Calculated properties

compound & space group & case & method & remark & result & experimental value \\
\hline
27R-silicon carbide & - & ε_[11-20] = +1.6%, uniaxial & DFT-PBE & - & orientationally averaged effective hole mass (harmonic average) 0.588 m₀ & unstrained SiC (4H, P63mc): hole mass 1 m_e (300 K) \\
trigonal Ag3IBr2 & P-3m1, trigonal & - & GFN1-xTB (tight binding) & doubtful & orientationally averaged effective hole mass (harmonic average) 0.518 m₀ & - \\
rhombohedral CdZn4S4Se & R3m, rhombohedral & (0001)-plane biaxial strain: +0.75% & DFT-PBE & - & orientationally averaged effective hole mass (harmonic average) 0.342 m₀ & - \\
tetragonal K3TaO8 & I-42m, tetragonal & (001)-plane biaxial strain: -0.8% & DFT-r2SCAN & doubtful & orientationally averaged effective hole mass (harmonic average) 3.798 m₀ & - \\
tetragonal SrPbTi2O6 & P4/mmm, tetragonal & - & DFT-r2SCAN & doubtful & orientationally averaged effective hole mass (harmonic average) 1.436 m₀ & - \\
K2SrH2Br2 & P4/mmm & on the lattice of K2CaH2Br2 & AM05+U & - & orientationally averaged effective hole mass (harmonic average) 0.995 m₀ & - \\
rhombohedral barium titanate & - & - & DFT-PBE & doubtful: the result may have an error that comes from the set-up or the analysis & orientationally averaged effective hole mass (harmonic average) 1.243 m₀ & - \\
Sr3As4 & Fdd2 & - & DFT-PBEsol & - & orientationally averaged effective hole mass (harmonic average) 0.900 m₀ & - \\
CuPt-ordered GaAlAs2 & R3m & +1.5% uniaxial strain along [0001] & DFT (LDA) & - & orientationally averaged effective hole mass (harmonic average) 0.134 m₀; elastic strain energy 2.075 meV/atom; longitudinal stress in uniaxial tension (+) or compression (−) 1.956 GPa & - \\
orthorhombic HgSO4 (mercuric sulfate) & Pmn21, orthorhombic & keeping the CdSO4 lattice & PW91 & doubtful & orientationally averaged effective hole mass (harmonic average) 1.374 m₀ & - \\
chalcopyrite CuBS2 & - & (001)-plane biaxial strain: +1.2% & GLLB-SC & - & orientationally averaged effective hole mass (harmonic average) 0.585 m₀ & - \\
trigonal Ge2In2O5 & P-3m1, trigonal & - & DFT (LDA) & doubtful: the gap is so narrow that the bands may be inverted & orientationally averaged effective hole mass (harmonic average) 1.191 m₀ & - \\
trigonal W3MoS3Se5 & P3m1, trigonal & (0001)-plane biaxial strain: -2.4% & PBE+D3(BJ) & doubtful & orientationally averaged effective hole mass (harmonic average) 1.556 m₀ & - \\
8H-zinc sulfide & - & - & DFT-PBE & - & orientationally averaged effective hole mass (harmonic average) 0.403 m₀ & ZnS (phase not stated): hole mass 0.58 m_e \\
α-Ga4GeO8 & C2/m, monoclinic & under +4.5% shear between [010] and [001] & DFT-PBEsol & - & orientationally averaged effective hole mass (harmonic average) 2.963 m₀; elastic strain energy 5.804 meV/atom; shearing stress 3.756 GPa & - \\
Ga2AlAs3 & P3m1 & +2.4% biaxial strain in the (0001) plane & GLLB-SC & - & orientationally averaged effective hole mass (harmonic average) 0.144 m₀ & - \\
monoclinic In4GaScN6 & Cm, monoclinic & - & optB88-vdW & - & orientationally averaged effective hole mass (harmonic average) 0.388 m₀ & - \\
orthorhombic Ba3HfZr2O9 & Cmmm, orthorhombic & - & LAK & doubtful & orientationally averaged effective hole mass (harmonic average) 1.298 m₀ & - \\
natisite-type lithium titanium silicate & - & (001)-plane biaxial strain: +0.75% & DFT-PBEsol & - & orientationally averaged effective hole mass (harmonic average) 1.482 m₀; elastic strain energy 0.647 meV/atom; ⟨σ∥⟩ (tension positive) 1.502 GPa & - \\
BaSrZr2O6 & Pmm2 & -1.5% uniaxial strain along [001] & DFT-PBEsol & doubtful & orientationally averaged effective hole mass (harmonic average) 1.269 m₀ & - \\
tetragonal NaAgBr2 & P4/mmm, tetragonal & - & DFT-r2SCAN & - & orientationally averaged effective hole mass (harmonic average) 0.601 m₀ & - \\
calcite lutetium borate & R-3c, rhombohedral & (0001)-plane biaxial strain: +1% & DFT-r2SCAN & - & orientationally averaged effective hole mass (harmonic average) 1.345 m₀; elastic strain energy 1.680 meV/atom; ⟨σ∥⟩ (tension positive) 2.865 GPa & - \\
monoclinic ordered In0.5Ga0.5N & Cm, monoclinic & - & GLLB-SC & - & orientationally averaged effective hole mass (harmonic average) 0.367 m₀ & - \\
monoclinic Ga5AlP5As & Cm, monoclinic & - & DFT-r2SCAN & - & orientationally averaged effective hole mass (harmonic average) 0.254 m₀ & - \\